Calculated properties

Al₅In₃O₁₂ (P1)
functional: GGA-PBE
ΔH_mix relative to In₂O₃ (Pbcn) and Al₂O₃ (Pbcn): 29.80 meV/atom